formula	symmetry	system	method	remark	result
C$_{4}$NbTa$_{2}$V	I-4m2, no. 119	neutral antisite vanadium on the tantalum sublattice (site 1 of 2), 32-atom cell, from the pure elements	LDA	doubtful: it includes the strain energy of another functional's geometry	ΔE$_{f}$ 0.76 eV
ordered PbSe$_{0.25}$S$_{0.75}$	Cmmm, no. 65	-	MS2	doubtful: it includes the strain energy of another functional's geometry	formation energy from the elements -0.52 eV per atom
MgO$_{8}$Ta$_{2}$Zr	P2, no. 3	fluorine-on-oxygen substitution (site 2 of 4), 1 in 16	HSE06	doubtful: differences from other cells or methods may come from unequal k-meshes, smearings or other settings	largest local magnetic moment (spin contribution) 0.318 μ_B
(100) Hf$_{3}$Sb surface	I-4, no. 82	11.1 Å film	r²SCAN	-	average nearest-neighbor distance ⟨d$_{NN}$⟩ 2.874 Å; slab thickness between the outermost nuclei 10.86 Å; shortest interatomic contact 2.792 Å
ordered BiSe$_{0.75}$S$_{1.25}$	Cm, no. 8	-	r²SCAN0	-	calculated energy gap 2.39 eV
In$_{2}$N$_{4}$SnZn	Pmm2, no. 25	-	MACE-MPA-0 (machine-learned potential)	-	VRH shear modulus G 51.95 GPa; Hill-averaged Young's modulus 136.7 GPa; highest Gamma-point phonon wavenumber of the calculated cell 606.6 cm-1; VRH Poisson's ratio 0.316; aggregate compressional wave velocity V$_{P}$ 5.453 km/s; polycrystalline transverse sound velocity 2.828 km/s
Ir8SeO15	R3	-	r²SCAN+D3(BJ)	-	D(E) averaged from about 0.4 eV below to about 0.4 eV above E$_{F}$ 0.565 states/eV per atom
MgV$_{2}$O$_{6}$ (magnesium metavanadate)	C2/m, no. 12	tin-on-vanadium substitution, 1 in 12	HSE06	-	net spin magnetization integrated over the cell 1 μ_B; largest local magnetic moment (spin contribution) 0.803 μ_B
IrRu$_{5}$W$_{2}$	I4/mmm, no. 139	copper-on-iridium substitution, 1 in 4	r²SCAN	-	unit-cell parameter a 5.435 Å; c 7.620 Å; mean dopant–neighbour distance over the 12 closest atoms 2.703 Å; per-atom volume change ΔV/V$_{0}$ -0.473 %
L12 NbRh$_{3}$	-	palladium-on-niobium substitution, 25% Pd	HSE06	-	D(E) averaged from about 0.4 eV below to about 0.4 eV above E$_{F}$ 0.649 states/eV per atom
NbRh$_{5}$	-	(100) slab, about 8 Å thick	PBEsol	-	D(E) averaged from about 0.2 eV below to about 0.2 eV above E$_{F}$ 1.349 states/eV per atom
NbO$_{4}$Sr$_{2}$	I4/mmm, no. 139	-	HSE06	-	D(E) averaged from about 0.2 eV below to about 0.2 eV above E$_{F}$ 0.329 states/eV per atom
(110) ordered K$_{0.2}$Na$_{0.8}$I surface	I4/mmm, no. 139	9.8 Å film	r²SCAN	-	calculated energy gap 4.49 eV
gamma titanium aluminide	-	zirconium-on-aluminum substitution, 1 in 16	HSEsol	-	D(E) averaged from about 0.4 eV below to about 0.4 eV above E$_{F}$ 0.623 states/eV per atom
(100) CrB-type GeY surface	-	6.4 Å film	r²SCAN	-	D(E) averaged from about 0.2 eV below to about 0.2 eV above E$_{F}$ 1.048 states/eV per atom
AlCuPt$_{2}$	Pmmm, no. 47	-	mBEEF	-	D(E) averaged from about 0.4 eV below to about 0.4 eV above E$_{F}$ 0.239 states/eV per atom